Simulation summary

Within PBEsol + dilute-defect thermodynamics with r2SCAN vibrations, Cu vacancy in CuAl (C2/m) (site of multiplicity 4 and symmetry m, lowest such form found, cell with β = 125°) (remark: the same calculation in r2SCAN missed its lab check on diffusion in compounds) is found to have a log10 of the equilibrium concentration per lattice site at 400 °C (stoichiometric crystal) of -3.4, a log10 of the equilibrium concentration per lattice site at 400 °C (0.2 at.% excess Al) of -2.8 and a log10 of the equilibrium concentration per lattice site at 400 °C (0.2 at.% excess Cu) of -3.9.